First-principles data

[DFT-r2SCAN] Cd3BeSe4 (P-43m, No. 215): static k value = 9.8
[r²SCAN+U, with HSE06's ε∞] double perovskite Y2NiMnO6: static k value = 16.7
[DFT-r2SCAN] Sr2Hf3O8 (C2/m, No. 12): static k value = 14.2
[DFT-r2SCAN] olivine Cd2GeO4: static k value = 9.1